Simulation summary

PBE+rVV10L run on rhombohedral alite (Ca₃SiO₅), point defect V_O⁰ (site 2 of 9), supercell size: 27 atoms, reference: pure elements (remark: doubtful: it includes the strain energy of another functional's geometry) finished: formation enthalpy = 5.75 eV
PBEsol run on TiCrC₂(112̄0) surface (R3̄m, No. 166), 5.9 Å thick (remark: doubtful) finished: surface formation energy = 3.11 J m⁻²
LDA run on Ga₂NP (R3m, No. 160), point defect C_N, 1 out of 7 finished: density of electronic states g(E) within roughly 0.4 eV on either side of the Fermi level = 0.102 states/eV per atom
PBE run on HfSiO₄(110) surface (F4̄3m, No. 216), 11.7 Å thick finished: ionization energy = 5.44 eV